Calculated properties

According to r2SCAN+rVV10 with HSE06 band edges, N on Te's site in CdZnTe2 (R3m) (site 3a at 0 0 0.62) has an acceptor level (−/0) above Ev of 0.06 eV and an acceptor level (−/0) below Ec of 1.62 eV. At the HSE06 level, Ge on P's site in Ba3Sn2P4 (P21/c) (site 4e at 0.47 0.07 0.28) shows a donor level (0/+) above Ev of 0.06 eV, a donor level (0/+) below Ec of 1.28 eV, an acceptor level (−/0) above Ev of 0.59 eV and an acceptor level (−/0) below Ec of 0.75 eV. At the PBE0 level, the germanium-nitrogen pair (Ge_La–N_O) in hexagonal lanthanum(III) oxide (No. 164) (remark: Ge_La–N_O(+8) may not be converged; Ge_La–N_O(+6) may not be converged) shows a transition level (6+/8+) above Ev of 0.76 eV. According to HSE06, O vacancy in Hf3SiO8 (I-42m) (site 8i at 0.2 0.2 0.42) has a transition level (0/2+) above Ev of 4.04 eV, a transition level (0/2+) below Ec of 2.28 eV, an acceptor level (−/0) above Ev of 5.62 eV, an acceptor level (−/0) below Ec of 0.70 eV, a double acceptor level (2−/−) above Ev of 5.93 eV and a double acceptor level (2−/−) below Ec of 0.38 eV.